A C atom (in a molecule with no bond to the surface; bonded to H and 2 C; one of 5 alike) of intact adsorbed aniline on α-cristobalite SiO2 (101) with silanol number αOH = 4.9 nm⁻² (single silanols) (θ = 0.61 nm⁻²) was studied in HSE06 ΔSCF on r2SCAN+rVV10 geometries (remark: not checked against measurements), where its C 1s XPS chemical shift vs. C bonded to H and 2 C in gaseous aniline, mean of 5 such atoms equals 0.32 eV.